{"formula": "ZrNBr", "sg": "P4/nmm", "xc": "r2SCAN+rVV10", "mass density [g/cc]": 5.33, "decomposition energy (negative if stable) [meV atom⁻¹]": 142, "cohesive energy of the solid [eV atom⁻¹]": 5.89}
{"formula": "ThSb2", "sg": "P4/nmm", "xc": "LDA", "mass density [g/cc]": 9.38, "N(EF) [per eV per atom]": 0.35}
{"formula": "Tl4GeO4", "sg": "I-4", "xc": "r2SCAN", "mass density [g/cc]": 7.85, "decomposition energy (negative if stable) [meV atom⁻¹]": 45, "cohesive energy of the solid [eV atom⁻¹]": 3.71}
{"formula": "MoO3", "sg": "Ama2", "xc": "r2SCAN", "mass density [g/cc]": 4.58, "cohesive energy of the solid [eV atom⁻¹]": 5.55, "experiment": "MoO3 (Pnma): density = 4.69 g/cm³ (298 K); MoO3 (rhombic, Pnma): cohesive energy = 5.5367 eV per atom (0 K)"}
{"formula": "CaIn2Sn", "sg": "P4/mmm", "xc": "r2SCAN", "mass density [g/cc]": 6.19, "decomposition energy (negative if stable) [meV atom⁻¹]": 39, "cohesive energy of the solid [eV atom⁻¹]": 2.94, "N(EF) [per eV per atom]": 0.44}
{"formula": "Ho2Ag3Cd2Al", "sg": "R-3m", "xc": "r2SCAN", "mass density [g/cc]": 9.24, "N(EF) [per eV per atom]": 0.396}
{"formula": "Ca2Nb2O7", "sg": "P21", "xc": "r2SCAN+rVV10", "mass density [g/cc]": 4.54, "decomposition energy (negative if stable) [meV atom⁻¹]": -20, "cohesive energy of the solid [eV atom⁻¹]": 6.70, "experiment": "density = 4.39 g/cm³"}
{"formula": "BiMnTe2I", "sg": "P3m1", "xc": "r2SCAN+rVV10", "mass density [g/cc]": 6.54, "decomposition energy (negative if stable) [meV atom⁻¹]": 18, "cohesive energy of the solid [eV atom⁻¹]": 2.96}